Si(GeH₃)₃-GeH₃ + H₂SO₅ reaction in water (Si–Ge bond oxidation, cluster model of SiGe), one-step oxidation mechanism, with 3 additional explicit waters, etchant as a preformed complex at 1 M
functional: ωB97M-V/SMD//B3LYP-D4
remark: this method missed its lab check
ΔE_el(separated reactants → reactant complex): -26.5 kJ/mol
electronic energy ΔE of the product complex referenced to the free reactants: -451.4 kJ/mol

pristine (001) facet of m-HfO₂, O atom (bonded to C and Si, and to Hf of the surface) of intact adsorbed Si(OEt)4, adsorbed at an areal density of 0.95/nm²
functional: r²SCAN on r²SCAN+rVV10 geometries
remark: the surface is metastable, as it has a lower form; partly dissociated, with a bond stretched by over 18%; at best metastable, as a reacted form is lower
ground-state QTAIM charge of O: -1.35 e
Q_Bader of O (final state, incl. core-hole charge): -0.80 e
Bader electrons gained by the adsorbate upon core-hole creation (overestimates the charge transfer): 0.20

amorphous In-Ga-Zn oxide (In:Ga:Zn = 1:3:2), O atom (bonded to 1 In, 2 Ga and 1 Zn; 2.70 Å from the defect) at an O vacancy (charge 0; the missing O was bonded to 1 In and 2 Ga; nearest metals Ga at 1.6 Å, Ga at 1.8 Å, In at 2.5 Å, Ga at 3.0 Å and Zn at 3.2 Å)
functional: LAK on r²SCAN geometries
remark: such values missed their lab check; a learned potential made the glass
¹⁷O C_Q: -2.73 MHz

wurtzite GaN [P63mc], Hg on Ga's site, charge 0, spin 1/2, about Cs symmetry, nucleus: Ga with 4 N at 1.93 to 1.94 Å, 1.94 Å from the atom with the most spin, mean of 2 alike
functional: r²SCAN on HSE06 geometries
C_Q(⁶⁹Ga): 9.79 MHz
Voronoi atomic spin population ρ: -0.005 electrons

Hf₀.₅Zr₀.₅O₂ (polar orthorhombic, No. 29) doped with Al and Ta on 6.25% and 6.25% of the cation sites respectively, coherent with the (001) plane of the polar phase at -2% biaxial strain, in its own most stable orientation, one SQS supercell (Hf₁₄Zr₁₄Al₂Ta₂O₆₄)
functional: LDA
remark: not checked against measurements
shortest pseudocubic lattice parameter: 4.859 Å
intermediate pseudocubic lattice constant: 5.089 Å
length of the longest pseudocubic cell edge: 5.205 Å

amorphous In-Ga-Zn-O (In:Ga:Zn = 1:1:2), O atom (bonded to 1 In, 1 Ga and 2 Zn; 2.68 Å from the defect) at an O vacancy holding two H (charge 0; as two H on metals; the missing O was bonded to 2 In and 2 Zn; nearest metals Zn at 1.8 Å, In at 2.2 Å, In at 2.4 Å, Zn at 2.6 Å and Ga at 3.3 Å)
functional: LAK on r²SCAN geometries
remark: such values missed their lab check; a learned potential made the glass
¹⁷O C_Q: -4.30 MHz

formation of SiF₃(OP(O)(OH)₂) and BH₂(NH₂) from SiF₃(NHBH₂) and H₃PO₄ in water, in pure water, 1 M undissociated molecules, continuum solvation only
functional: LC-ωPBE-D3(BJ)/SMD//B3LYP-D4
remark: checked against only a few measurements
change in Gibbs energy on reaction at 25 °C: -30.2 kJ/mol

gas-phase formation of Ru(HCOO)Cl₃ and HCl from RuCl₄ and HCOOH by protonolysis
functional: CCSD(T)//ωB97X-D3(BJ)
remark: the same calculation in ωB97M-V missed its lab check on activation energies; a ground state's spin is unsure; its basis overbinds saddles with such heavy atoms, so the barrier is probably too low
enthalpic barrier at 298 K from infinitely separated reactants along the triplet reaction path: 14.7 kJ/mol

amorphous indium-gallium oxide (3:1 In:Ga), O atom (bonded to 2 In and 2 Ga; 3.22 Å from the defect) at an O vacancy (charge +2; the missing O was bonded to 2 In and 2 Ga; nearest metals Ga at 2.2 Å, Ga at 2.3 Å, In at 2.3 Å, In at 2.4 Å and Ga at 3.6 Å)
functional: r2SCAN
remark: such values missed their lab check; a learned potential made the glass
¹⁷O C_Q: 3.20 MHz
η (EFG): 0.27

amorphous In-Ga oxide (In:Ga = 1:2), Ga atom (bonded to 4 O; 2.59 Å from the defect) at interstitial H (charge -1; as a hydroxyl; nearest metals Ga at 2.5 Å, Ga at 2.6 Å, In at 2.7 Å, In at 3.2 Å and Ga at 3.2 Å)
functional: HSE06 on r²SCAN geometries
remark: such values missed their lab check; a learned potential made the glass; metals trap two of the electrons, and in HSE06 such forms are almost never as stable as charge +1
gallium-71 quadrupolar coupling C_Q: 17.9 MHz

β-Si₃N₄ (0001) with surface densities of 6.0 F and 6.0 NH per square nanometre, one impact of a neutral 50 eV Ar atom, incidence ⊥ surface, H 0.15 Å off the incident axis at height 0.7 Å, N 0.52 Å off it at depth 0.2 Å, slab T = 0 K, depth from the top host atom (+ below, − above)
functional: r²SCAN molecular dynamics
remark: one trajectory, not a mean
rise in potential energy 253.4 fs into the simulation: 13.42 eV
rise in potential energy 335 fs into the simulation: 11.96 eV

amorphous In-Ga-Zn-O (In:Ga:Zn = 10:1:1), mean spectrum of 8 random O atoms, defect-free quenched configuration #7, spectral broadening 1 eV, measured ZnO peak used as the energy calibration standard
functional: r²SCAN with half a core hole
remark: not checked against measurements; a learned potential made the glass
cross section at the 1st of 2 maxima in the O K-edge NEXAFS spectrum: 0.95 Mb
O K-edge XAS peak cross-section (peak 2 of 2): 0.89 Mb

Al₄Sb₃As [P4̄3m], Hf_Al center, atomically ordered alloy, growth limit most favourable to defect formation, hafnium and aluminum chemical potentials of -1.61 and -0.48 eV, respectively, measured from the elements
functional: r²SCAN+rVV10 with HSE06 band edges
remark: not checked against measurements
formation energy (charge +1, Fermi level at VBM): 1.50 eV
formation energy (charge -1, Fermi level at VBM): 4.42 eV
formation energy (charge -2, Fermi level at VBM): 6.47 eV
formation energy (E_F = E_g/2): 2.21 eV

an O vacancy near the interface of monoclinic ZrO2(001) on amorphous SiO2, 0.5 Å into the monoclinic ZrO2 from interface 2, at a site bonded to 1 Si + 2 Zr
functional: HISS
remark: one site in one model; a nearby site is lower; a lower state of another sort isn't counted; the same calculation in HSE06 missed its lab check
U_eff = E(q+1) + E(q−1) − 2E(q) at q = +1: -1.27 eV

rock-salt magnesium monoxide, B_Mg–Vac_O, charge +2, spin 1/2, about Cs symmetry, nucleus: Mg with 5 O at 2.03 to 2.21 Å, 3.05 Å from the atom with the most spin, mean of 2 alike
functional: HSE06
remark: the isotropic part lacks core polarization
isotropic hyperfine constant a(²⁵Mg): -17.6 MHz
axial component b of the ²⁵Mg hyperfine tensor (A_∥ = A_iso + 2b): -1.67 MHz

wurtzite BeO [P63mc], vacancy of O, net spin 1 μB at charge -1 and 0 μB at charge -2
functional: DD-r²SCAN
remark: one charge is never the lowest (negative U)
ΔQ (-1/-2): 3.48 amu^½ Å
ΔR_max between charge states -1 and -2: 0.58 Å

reaction RhH(CO)₄(g) + SiH₃N(CH₃)₂(g) → Rh(N(CH₃)₂)(CO)₄(g) + SiH₄(g) (ligand exchange)
functional: PW6B95-D3(BJ)//ωB97X-D3(BJ)
remark: not checked against measurements; DFT didn't confirm the whole path; part of the path wasn't followed, so the barrier may be higher
ΔH‡(298 K) from separated reactants on the singlet surface: 170.8 kJ/mol

amorphous In-Ga-Zn-O (In:Ga:Zn = 2:1:3), O atom (bonded to 1 In and 3 Zn at 1.95 to 2.20 Å), quenched, defect-free, sample ID 4
functional: r2SCAN
remark: such values missed their lab check; a learned potential made the glass
¹⁷O C_Q: -3.38 MHz
η (EFG): 0.26

gas-phase formation of SiBr₃NHC(CH₃)₃ and HBr from SiBr₄ and (CH₃)₃CNH₂ by protonolysis
functional: ωB97X-D3(BJ)
length of the first reactant's silicon–bromine bond undergoing reaction: 2.18 Å
MBO of the reacting Si–Br bond in reactant 1: 1.26
q_Hirshfeld(Si) in the first reactant: 0.25 e
separation between the H and N atoms of the second reactant's reacting bond: 1.02 Å
Mayer bond order of the reacting H-N bond in the second reactant: 0.99

cubic Y2O3 [Ia-3], N on O's site next to N on O's site, charge +3, spin 1/2, about C1 symmetry, nucleus: Y with 5 O at 2.13 to 2.29 Å and 1 N at 2.58 Å, 2.58 Å from the atom with the most spin
functional: PBEsol on HSE06 geometries
Voronoi atomic spin population ρ: 0.017 electrons

Al(CH₃)ClI at Al-terminated ZrAl₃(110) (D0₂₃ phase)
functional: optB88-vdW//rev-vdW-DF2
remark: the same calculation in rev-vdW-DF2 missed its lab check on binding energies; some starts fell apart, so it may be short-lived
ΔG of adsorption at 200 °C and a pressure of 10 Pa, harmonic adsorbate model: -0.64 eV
ΔG of adsorption at 300 °C and a pressure of 10 Pa, harmonic adsorbate model: -0.37 eV
ΔG of adsorption at 400 °C and a pressure of 10 Pa, harmonic adsorbate model: -0.10 eV

(101) surface of α-cristobalite SiO₂ with 4.9 Q³ silanols/nm², band of the O-H stretch of hydrogen-bonded OH bonded to Si (the higher in wavenumber of 2 such; one mode per cell) at the reacting site after the step O-Hf(C5H5)(NMe2)2* → O-HfH(C5H5)(NMe2)* + MeN=CH2 (earlier: HfCp(NMe2)3 binds at O-H and loses NMe2 as HNMe2), computational cell 1.6 nm² in area
functional: r²SCAN+rVV10
remark: such values missed their lab check in r2SCAN+rVV10; the product may have lower forms
harmonic vibrational frequency: 3541 1/cm
harmonic wavenumber ν̃ of the deuterated analogue (D instead of H): 2581 1/cm

Co [Fm-3m], solute Sn on the (111) surface, unreconstructed, with the B step (close-packed, with a triangular microfacet), on the vicinal (332) surface with terraces 11.3 Å wide, one Sn per 7.3 Å of step, with Sn in place of a step-edge Co atom
functional: r²SCAN+rVV10 on rescaled PBEsol geometries
μ(Sn): 0.1 Bohr magnetons

zinc-blende gallium monoarsenide [F4̄3m], Si_Ga–Zn_Ga, charge 0, Cs symmetry, local vibrational mode: the 3rd highest of 3
functional: r2SCAN
proportion of the vibrational mode's kinetic energy localised on the silicon of the defect: 0.81
fractional contribution to the mode's kinetic energy from the larger contributor of 2 arsenic atoms 2.40 Å from the defect's silicon: 0.08
fraction of the mode's kinetic energy on an As atom 2.40 Å from the defect's Si (smaller fraction of 2 such atoms): 0.07
angle of the mode eigenvector to a ⟨110⟩ axis at the defect's silicon atom: 1 deg

the reaction HCl* + O* → OH* + Cl* on Ru(0001) precovered with 9.8 O per nm², 1.02 nm² cell
functional: optB88-vdW//rev-vdW-DF2
remark: not checked against measurements
ΔE of reaction with adsorbates at infinite separation: -0.65 eV

amorphous In-Ga-Zn oxide (In:Ga:Zn = 1:1:4), nearest metal to an H on metal at an O vacancy holding two H (charge 0)
functional: LAK ΔSCF on r²SCAN geometries
remark: not checked against measurements; a learned potential made the glass; some sites include a lasting rearrangement of the glass
site-averaged Ga 2p CLS (4 Ga sites, site BE minus mean Ga BE in the defect-free film): 0.18 eV
minimum Ga 2p core-level shift (CLS) across 4 Ga sites, referenced to the mean Ga binding energy in the defect-free film: -0.15 eV
highest Ga 2p core-level shift among 4 Ga sites, relative to the mean Ga 2p binding energy of the defect-free film: 0.43 eV
1σ of the Ga 2p CLS (N = 4 sites with Ga as that atom): 0.26 eV
site-averaged Zn 2p CLS (7 Zn sites, site BE minus mean Zn BE in the defect-free film): 0.22 eV
minimum Zn 2p core-level shift (CLS) across 7 Zn sites, referenced to the mean Zn binding energy in the defect-free film: -0.22 eV

N vacancy with added OH near the interface of Si3N4 on the polar faces of GaN, GaN(0001)/a-Si₃N₄, Ga face, interface 1, distance 1.2 Å into a-Si₃N₄
functional: HISS
remark: one site in one model; the passivant doesn't stay bonded at the defect; not checked against measurements
OH binding energy (positive = bound) vs. the free radical, charge state +2 before and after: 8.04 eV
OH binding energy (positive = bound) vs. the free radical, charge state +1 before and after: 5.79 eV
OH binding energy (positive = bound) vs. the free radical, charge state 0 before and after: 6.53 eV
E_b (positive = bound) vs. free OH radical, E_F = E_VBM of GaN: 6.44 eV
OH binding energy vs. the free radical, positive when bound, E_F at GaN mid-gap: 6.93 eV
E_b (positive = bound) vs. free OH radical, E_F = E_CBM of GaN: 5.83 eV

InGaZnO₄ in a low-density amorphous state at 4.75 g/cm³, O atom (bonded to 1 In and 2 Ga; 3.92 Å from the defect) at an O vacancy with one H 3.0 Å away (charge -1; as H on metal; the missing O was bonded to 2 In and 1 Zn; the metals nearest to the vacant site are In at 1.4 Å, In at 2.4 Å, Zn at 2.6 Å, Ga at 3.1 Å and In at 3.7 Å)
functional: r2SCAN
remark: not checked against measurements; a learned potential made the glass; metals trap two of the electrons, and in HSE06 such forms are almost never as stable as charge +1; without the cell's charged background, about 0.2 eV higher per unit of positive charge; with the core hole its sign may differ
initial-state O 1s binding energy relative to the average for oxygen in the defect-free film: -0.27 eV
initial-state ΔBE(O 1s) vs. the same atom without the defect: -0.36 eV

SiH₃CH₂CHCH₂* → SiH₂CH₂CHCH₂* + H* on Co/Si-terminated CoSi₂(110)
functional: optB88-vdW//rev-vdW-DF2
remark: the same calculation in rev-vdW-DF2 missed its lab check; it probably has a faster way to split; the saddle is mainly another motion than the bond's breaking
E_TS − E_IS, with the adsorbed reactant as initial state: 0.61 eV
E_TS relative to the gas-phase reactant: -0.86 eV

the reaction cyclo[CH(SiCl3)CHCHCHCH]* → (Cp)* + SiCl3* on Si-terminated HfSi(210) (axes b < c < a)
functional: rev-vdW-DF2
remark: this method missed its lab check
E_TS − E_IS, with the adsorbed reactant as initial state: 0.42 eV
E_TS relative to the gas-phase reactant: -0.74 eV

gold dialuminide [Fm3̄m], Sn_Au center, chemical-potential range limited by precipitation of the pure elements or by vacancies forming spontaneously, without other compounds as competing phases
functional: PBEsol on r²SCAN geometries
remark: not checked against measurements
Sn impurity formation energy in the Au-rich limit, referenced to bulk Sn: 2.09 eV
Sn impurity formation energy in the Al-rich limit, referenced to bulk Sn: 0.74 eV

amorphous indium-zinc oxide (5:1 In:Zn), O atom (bonded to 3 In; 3.49 Å from the defect) at an O vacancy (charge +2; the missing O was bonded to 3 In; nearest metals In at 1.9 Å, In at 2.1 Å, In at 3.0 Å, In at 3.6 Å and In at 3.7 Å)
functional: r2SCAN
remark: not checked against measurements; a learned potential made the glass; includes a lasting rearrangement of the glass; without the cell's charged background, about 0.2 eV higher per unit of positive charge; with the core hole its sign may differ
initial-state O 1s binding energy relative to the average for oxygen in the defect-free film: -0.33 eV
initial-state ΔBE(O 1s) vs. the same atom without the defect: -0.20 eV